When Ta2PbSiGe4 in No. 111 (+2% biaxial strain in the (001) plane, other dimensions held) is calculated with DFT (PBE), the density of states within about 0.2 eV of the Fermi level is 0.685 states/eV per atom, the energy relative to the unstrained cell is 7.500 meV/atom and the mean in-plane stress, positive in tension is 2.189 GPa.
When Fe2RuGa in Fm-3m is calculated with DFT (r2SCAN), the density of states within about 0.2 eV of the Fermi level is 0.915 states/eV per atom, the mean Fermi velocity is 3.188 10⁵ m/s, the spin polarisation near the Fermi level is -56.60 % and the largest spin moment on one atom is 2.749 μB.
We ran DFT (PBE) on the magnesium tin arsenide MgSnAs2 in No. 46 and found that its density of states within about 0.2 eV of the Fermi level is 0.446 states/eV per atom.
We ran DFT (PBEsol) on intermetallic Fe3Ni2 in No. 12 and found that its density of states within about 0.2 eV of the Fermi level is 1.093 states/eV per atom, its spin polarisation near the Fermi level is -46.16 % and its largest spin moment on one atom is 2.507 μB. In experiments on Fe0.6Ni0.4 (alloy, Fm-3m), the ordered moment is 2.44 μB (polycrystal, for Fe, 298 K, disordered, neutron scattering).